Computed values

crystal, space group, system, theory, result
monoclinic SrMg4In8, C2/m, "neutral interstitial Mg (Mg_{i}), 26 atoms per supercell", HSE06, DOS within ~0.4 eV of E_F 0.383 states/eV per atom
tetragonal Y2ScAu2, P4/mbm, -, HSEsol, DOS within ~0.4 eV of E_F 0.969 states/eV per atom
hexagonal Zr5ZnSn3, P6_3/mcm, "Ga atom occupying a Zn lattice site (GaZn), on 1 of 4 sublattice sites", HSE06, DOS within ~0.4 eV of E_F 0.543 states/eV per atom
tetragonal Cs2IrClBr5, I4mm, -, r2SCAN, DOS within ~0.4 eV of E_F 0.578 states/eV per atom; spin polarisation near the Fermi level -53.04 %; largest local magnetic moment (spin contribution) 0.559 μ_B